Simulation summary

## β-Si3N4(10-10) with NH2 and NH coverages of 4.5 and 4.5 nm⁻², etch step (*N)SiF3 + HF(g) + H2O(g) → *NH + H2O(g) + SiF4(g) (HF breaking the last Si-N back bond, with H2O as the proton's relay; once the site has reacted with 2 HF; the site also has a dative bond to *NH2), cell area 1.32 nm²
r2SCAN+rVV10 results
interatomic distance between the newly bonded N and H atoms in the product: 1.02 Å